[BLYP] KCN (space group R3m): volume per atom = 21 Å³ per atom